Al<sub>3</sub>Ni<sub>2</sub>Ru (space group P4/mmm, #123), (101)-oriented surface, 5.6 Å film
functional: r²SCAN
computed bandgap: 0.00 eV

SiO2 (space group Ibam), Bi substituting for Si (site 1 of 2), 1 in 12
functional: GGA-PBEsol
total magnetic moment per cell: 1 Bohr magnetons
maximum spin magnetic moment on a single atom: 0.226 Bohr magnetons

Sn<sub>3</sub>CoFe<sub>2</sub> (space group Cmmm, #65)
functional: GGA-PBEsol
electronic DOS in a window of about ±0.4 eV centered on the Fermi energy: 0.888 states/eV per atom
spin polarisation near the Fermi level: -42.94 %
maximum spin magnetic moment on a single atom: 1.495 Bohr magnetons

Ni<sub>5</sub>SbGe<sub>2</sub>S<sub>8</sub> (space group P-42m, #111), middle pair
functional: HSE
electronic DOS in a window of about ±0.4 eV centered on the Fermi energy: 0.502 states/eV per atom